willemite-II N4Si3 was studied in DFT-PBEsol, where its energy relative to the P63/m phase equals 84.12 meV per atom.